Computed values

formula; space group; case; measured; method; remark; result
Sn2Si5C4Ge3; R3m, no. 160; at 1 GPa; -; DFT (PBEsol); -; DOS within ~0.4 eV of EF 0.214 states/eV per atom
W3Co2Al3; P-62m; +2.4% biaxial strain in the (11-20) plane; -; MACE-MPA-0 (machine-learned potential); -; "E_strain 10.83 meV/atom; average in-plane normal stress (+ tensile, − compressive) 5.181 GPa"
Co4Ir2MoNb; Amm2, no. 38; -; -; DFT (PBEsol); -; magnetic moment per atom 0.06 μB/atom
BiSnNa; P63mc, no. 186; on the lattice of NaSnSb; -; DFT (r2SCAN); -; DOS within ~0.2 eV of EF 0.057 states/eV per atom
In3GaN4; I-42m; -; -; DFT (r2SCAN); -; "theoretical density 6.737 g/cc; average nearest-neighbour interatomic distance 2.041 angstrom; unit-cell edge length a 4.883 angstrom; lattice parameter c 9.720 angstrom; mean distance between the nitrogen site and the 4 closest atoms 2.114 angstrom"
Ga2S2Te; I41md, no. 109; -3% biaxial strain in the (110) plane; -; DFT (PBEsol); -; cell volume per atom 24.1 Å^3/atom
Ti2MnFe; Pm-3m; -; -; DFT (r2SCAN); doubtful; cell volume per atom 13.1 Å^3/atom
TiV2NbO8; P2/m; at 5 GPa; -; DFT (r2SCAN); -; "DOS within ~0.4 eV of EF 0.410 states/eV per atom; spin polarization around the Fermi energy 95.04 %; maximum site-projected spin moment 1.428 μ_B"
ZnF2; I4/mmm, no. 139; on the lattice of FeF2; -; DFT (PBEsol); -; "average nearest-neighbour interatomic distance 2.175 angstrom; mean distance between the zinc site and the 8 closest atoms 2.175 angstrom"
MnRb3Cl5; I4/mcm, no. 140; -; -; hybrid DFT (HSE06); -; bulk modulus B0 12 GPa
Re3W2S6Se4; Cm, no. 8; at 8 GPa; -; r2SCAN+D3(BJ); -; "longest Se–neighbour distance in the first coordination sphere 2.567 angstrom; relative change in volume ΔV/V0 -10.41 %"
Tl2VF4; I4/mmm, no. 139; -; -; DFT (r2SCAN); -; cell volume per atom 17.1 Å^3/atom
TaCa2ScO6; Fm-3m, no. 225; -; -; DD-r2SCANH; -; computed lowest direct bandgap 5.529 eV
NaCl-type BaO; -; -; BaO (phase not stated): electron mass = 0.86 m_e (500 to 700 K, polaron, Hall mobility); DFT (r2SCAN); -; electron effective mass m* 0.50 m₀
HfLu2SrO6; R-3, no. 148; -2% biaxial strain in the (0001) plane; -; DFT (PBEsol); -; cell volume per atom 14.3 Å^3/atom
C4Cl3CoO4Si; R3, no. 146; -; -; DFT (LDA); -; computed band gap 3.81 eV